Calculated properties

hexagonal tungsten silicide (space group #180); PBEsol; ΔHf -0.4 eV atom⁻¹; vs experiment: WSi2 (I4/mmm): formation enthalpy -22.168 kcal/mol, or -0.32043 eV/atom (298 K)
Sr2RuSnO6 (strontium ruthenium tin oxide) (space group #12); r²SCAN (remark: doubtful: it includes the strain energy of another functional's geometry); ΔHf -2.3 eV atom⁻¹
ScNbSi2 (scandium niobium silicide) (space group #38); PBEsol; ΔHf -0.5 eV atom⁻¹
TiHf2NbS8 (space group Cmm2); optB88-vdW; ΔHf -1.5 eV atom⁻¹
TaNbSe5 (tantalum niobium selenide) (space group #107); r²SCAN (remark: doubtful: it includes the strain energy of another functional's geometry); ΔHf -0.4 eV atom⁻¹
ordered Ge0.5Si0.5O2 (space group #113); LDA (remark: doubtful: it includes the strain energy of another functional's geometry); ΔHf -2.5 eV atom⁻¹
YScInN3 (yttrium scandium indium nitride) (space group #44); rSCAN (remark: doubtful: it includes the strain energy of another functional's geometry); ΔHf -1.4 eV atom⁻¹
ordered Sn0.25Ge0.75Se0.75Te0.25 (space group #6); PET-OMat-S (machine-learned potential) (remark: doubtful: it includes the strain energy of another functional's geometry); ΔHf -0.2 eV atom⁻¹